First-principles data

| Crystal | Space group | System | Theory | Result |
|---|---|---|---|---|
| Cl2CsIn | Cmcm | - | r²SCAN | electron effective mass 0.78 m₀ |
| Si4C3Ge | Cm | - | GGA-PBE | V/N 12.9 Å^3/atom |
| CHf4N5Nb2 | P-3m1 | - | RPBE | DOS within ~0.4 eV of EF 0.242 states/eV per atom |
| Mo3Se4Te4Ti | P3m1 | -1% biaxial strain in the (0001) plane | PBE+D3(BJ) | V/N 21.7 Å^3/atom |
| In2SSe | - | sheet, +4% uniaxial strain in its plane, at right angles to a shortest lattice vector, other dimensions held | PBE0@PBE | calculated minimum direct energy gap 2.939 eV |
| IrCu3 | Pmm2 | - | GGA-PBEsol | lowest optical-branch frequency at the BZ center (negative for an imaginary mode) 78.23 cm⁻¹ |
| GeO4Si | Cmmm | - | PBEsol+U | bulk modulus K 269 GPa |
| iron triantimonide skutterudite | - | on the lattice of RhSb3 | GGA-PBE | magnetization M 0.25 μB per atom |